Calculations on a (01-13)-oriented TiNb2 surface [P-3m1] with r²SCAN+rVV10 yield a workfunction of 4.27 eV.
With r²SCAN+U, we obtain for TaVO5 [Cc] a magnetic moment per atom of 0.00 Bohr magnetons per atom.
With HSE, we obtain for SnGe4Si3 [I-42m] a computed band-gap energy of 1.00 eV.
With GGA-PBEsol, we obtain for Co3BeSi4 [C2/m] a K_0 of 195 GPa.
With HSE, we obtain for Zn4As2Br3 [Pa-3] a computed band-gap energy of 2.65 eV.
Calculations on AgSbTeO6 [Pna2_1] with r²SCAN yield a computed band-gap energy of 0.30 eV.
Calculations on KInSiTe4 [I222] (temperature: 300) with Boltzmann equation in r²SCAN yield an orientation-averaged phonon thermal conductivity at 300 K from r²SCAN Boltzmann transport calculations of 0.79 W m⁻¹ K⁻¹, a lowest directional κ_L at 300 K (r2SCAN, phonon BTE) of 0.33 W m⁻¹ K⁻¹, a ratio of largest to smallest principal lattice thermal conductivity at 300 K from the phonon Boltzmann equation at the r²SCAN level of 5.09, a ⟨Γ/ω⟩ (phonon BTE, r2SCAN, 300 K) of 4.75 % and a coherence fraction κ_C/(κ_P + κ_C) at 300 K from r2SCAN BTE calculations of 7.75 %.
With r²SCAN+rVV10, we obtain for a (100)-oriented TaAs4 surface [C2/c] a workfunction of 4.86 eV.
With r²SCAN+rVV10, we obtain for Hg2SnS4 [I-42m] a mass per unit volume of 5.94 g/cm3, an E_compound − E_competing phases of 62 meV/atom and a crystal binding energy relative to isolated atoms of 2.76 eV atom⁻¹.
With r²SCAN, we obtain for a (20-1)-oriented Ba2RhCd surface [P2_1/m] a γ_surf of 0.37 J/m².
Calculations on Th3Si2Se [Immm] with r²SCAN yield a magnetic moment per atom of 0.00 Bohr magnetons per atom.
With r²SCAN, we obtain for ScTi3N4 [Pm-3m] a mass per unit volume of 5.14 g/cm3, an E_compound − E_competing phases of 35 meV/atom, a crystal binding energy relative to isolated atoms of 6.62 eV atom⁻¹ and a D(E_F) of 0.38 per eV per atom.